When near-interface O interstitial in Al2O3/Ge(001) (0.1 Å into the amorphous Al2O3 from interface 2, the lower (001) face of Ge against Al2O3, bonded to 1 Al + 2 Ge at charge 0, bonded to 2 Ge at charge -2) is calculated with HSE (remark: one site in one model; shallow levels aren't counted; the defect moves or rebonds away from this site), the stable charge state throughout the Ge band gap is 0.00 e.
We ran r²SCAN on V_O defect in the interface region of SiO2 on Ge(001) (0.7 Å into the amorphous SiO2 from interface 2, at a site bonded to 1 Ge + 1 Si) (remark: one site in one model; shallow levels aren't counted) and found that its stable charge state throughout the Ge band gap is 0.00 e.
We ran r²SCAN on 2 H added to a regular Ge-Ge bond near the interface of GeO2 on the (001) face of Ge (model 2) (0.0 Å into the Ge from interface 1) (remark: one site in one model; shallow levels aren't counted; the defect moves or rebonds away from this site) and found that its stable charge state throughout the Ge band gap is 0.00 e.